Simulation summary

## In3N2P [P1], S substituting for N (site 2 of 4), 1 in 16
r2SCAN+SOC results
remark: doubtful
ΔE_sub: -1.17 eV

## V3S5 [P-1], W substituting for V (site 2 of 4), 1 in 12
r2SCAN results
remark: doubtful: it includes the strain energy of another functional's geometry
ΔE_sub: 1.21 eV